Calculated properties

[HSE06+rVV10 on r²SCAN+rVV10 geometries] one Zr atom on free-standing monolayer 1H-MoS2 with O in place of one S of the upper face (remark: the same calculation in r2SCAN+rVV10 missed its lab check; a lower state that displaces an atom of the sheet isn't counted): binding energy (at its deepest site, against the free atom, positive if bound) = 4.57 eV, energy relative to an adatom on the pristine sheet (at its deepest site) = -1.44 eV
[r²SCAN with spin–orbit coupling + Boltzmann transport with a constant mean free path] hexagonal LuOs3B2 (space group P6/mmm, hexagonal), r2SCAN structure (remark: the same calculation in r2SCAN missed its lab check; the mean Hall coefficient's sign depends on the scattering that is assumed): ordinary weak-field Hall coefficient at 295 K (negative if electron-like) (field along a) = 0.882 ×10⁻¹⁰ m³/C, ordinary weak-field Hall coefficient at 295 K (negative if electron-like) (field along c) = 1.02 ×10⁻¹⁰ m³/C, ordinary weak-field Hall coefficient at 295 K (negative if electron-like) (averaged over directions) = 0.929 ×10⁻¹⁰ m³/C
[r²SCAN with spin–orbit coupling + Boltzmann transport with a constant mean free path] β-tungsten diphosphide, r2SCAN structure, axes a < c < b (remark: not checked against measurements): transverse orbital magnetoresistance Δρ/ρ (averaged over three axes, with field times mean free path at 100 T nm) = 0.56 %, transverse orbital magnetoresistance Δρ/ρ (averaged over three axes, with field times mean free path at 1000 T nm) = 29 %, longitudinal orbital magnetoresistance Δρ/ρ (averaged over three axes, with field times mean free path at 100 T nm) = 0.091 %, longitudinal orbital magnetoresistance Δρ/ρ (averaged over three axes, with field times mean free path at 1000 T nm) = 5.0 %
[LAK on r²SCAN geometries] amorphous In-Ga-Zn oxide (In:Ga:Zn = 1:2:1), H atom (neighbours Zn at 1.60 Å (which has 4 O); nearest O at 2.30 and 2.45 Å) at interstitial H (charge 0; as H on metal; nearest metals Zn at 1.6 Å, Ga at 2.6 Å, Zn at 3.2 Å, Ga at 3.4 Å and In at 3.4 Å) (remark: a learned potential made the glass; the structure isn't a minimum in HSE06; this form is never the stable one in HSE06): isotropic ¹H hyperfine coupling = 759 MHz, principal ¹H hyperfine value (smallest in size) = 756 MHz, principal ¹H hyperfine value (middle in size) = 759 MHz, principal ¹H hyperfine value (largest in size) = 761 MHz
[r2SCAN] polar orthorhombic (Pca21) ZrO2 with Mg on 3.12% of the cation sites and Mo on 3.12% of the cation sites, stress-free, one quasi-random Zr30MgMoO64 cell: mean static permittivity (at fixed strain) = 28.2, static permittivity along the long axis a (at fixed strain) = 22.6, static permittivity along b (at fixed strain) = 29.8, static permittivity along the polar axis c (at fixed strain) = 32.1
[optB88-vdW//rev-vdW-DF2] Al(CH3)2Cl* dissociation into Al(CH3)Cl* and CH3* on Co(0001) (remark: the same calculation in rev-vdW-DF2 missed its lab check; it probably has a faster way to split; only an estimate, as no saddle converged; a reactant or product has no intact minimum): energy of the transition state relative to the gas-phase reactant = -0.21 eV
[RPBE] Ta guest atoms at the symmetric (10-12)[1-210] tilt boundary of hcp Ru, 1.46 solute atoms per nm² (remark: the same calculation in r2SCAN missed its lab check): segregation energy from its most stable site in bulk Ru (negative if bound) (most stable site) = -0.48 eV
[ωB97M-V//ωB97X-D3(BJ)] gas-phase dissociative electron attachment e⁻ + MoCl2(OEt) → MoCl2⁻ + OEt (remark: not checked against measurements; a structure keeps a stray imaginary mode): thermochemical threshold energy at 0 K = 1.45 eV
[r²SCAN+rVV10] a-SiCN:H with 21 at.% H (modeled as Si46N32C26H28), one Kr atom (remark: not checked against measurements; the glass is a bond-switching model; in some cells counted from a lower form of the glass): barrier to diffusion (highest point of the easiest path through the glass, relative to the lowest site, median over 5 cells) = 3.13 eV, barrier to diffusion with zero-point energy (highest point of the easiest path through the glass, relative to the lowest site, median over 5 cells) = 3.13 eV
[LAK on r²SCAN geometries] amorphous In-Ga-O with In:Ga = 1:5, O atom (bonded to 3 Ga; 3.00 Å from the defect) at interstitial H (charge -1; as a hydroxyl; nearest metals Ga at 2.6 Å, Ga at 2.6 Å, Ga at 2.7 Å, Ga at 2.8 Å and Ga at 2.8 Å) (remark: such values missed their lab check; a learned potential made the glass; metals trap two of the electrons, and in HSE06 such forms are almost never as stable as charge +1; includes a lasting rearrangement of the glass): quadrupole coupling C_Q of ¹⁷O = 5.22 MHz
[LAK on r²SCAN geometries] SnO2 (P42/mnm) with Ce on 6.25% of the Sn sites (1.7×10²¹ cm⁻³), periodic array of neutral dopants, at the undoped r2SCAN lattice, no spin-orbit coupling (remark: the same calculation in HSE06 missed its lab check; other states lie between the host-like edges): theoretical change in the band gap on doping (between the host-like band edges) = 0.376 eV
[PBEsol] NaCl-type AlN with B substituting 8.33% of the cations, stress-free, one quasi-random Al44B4N48 cell (remark: the same calculation in r2SCAN+rVV10 missed its lab check): energy relative to the wurtzite phase = 300.1 meV per formula unit
[HSE06 + Boltzmann transport with a constant mean free path] Cu3Au-type NbIr3, r2SCAN structure (remark: the same calculation in r2SCAN missed its lab check): apparent carrier density from the size of the mean Hall coefficient at 295 K = 11.4 ×10²² cm⁻³, Hall mobility at 295 K per nm of mean free path = 0.387 cm²/(V s)
[r2SCAN] tetragonal CaNi2P2 (space group I4/mmm, tetragonal) (remark: not checked against measurements): Fermi surface area summed over both spins = 24.9 Å⁻², mean Fermi velocity = 5.50 ×10⁵ m/s, density of states at the Fermi level = 0.405 states/(eV atom)
[r2SCAN] amorphous In-Ga-Zn-O (In:Ga:Zn = 4:1:1), O atom (bonded to 2 In and 2 Zn; 2.91 Å from the defect) at interstitial H (charge -1; as a hydroxyl; nearest metals Zn at 2.3 Å, Ga at 2.5 Å, In at 2.5 Å, Zn at 2.7 Å and Ga at 2.8 Å) (remark: such values missed their lab check; a learned potential made the glass; it may ionize in a larger cell; metals trap two of the electrons, and in HSE06 such forms are almost never as stable as charge +1; the sign means little, as η is near 1): quadrupole coupling C_Q of ¹⁷O = -1.90 MHz, field-gradient asymmetry η = 0.95
[B3LYP-D4/C-PCM with 12 explicit outer waters] Si(C6H4O2)2(OH)⁻ (aq), trigonal bipyramidal, singlet, ligand bound by 4 phenolic O; ligand, in any protonation state: catecholate: mean bond length from Si to the ligand's phenolic O = 1.749 Å, mean bond length from Si to hydroxide = 1.666 Å, number of hydrogen bonds donated to the outer waters = 1, number of hydrogen bonds accepted from the outer waters = 5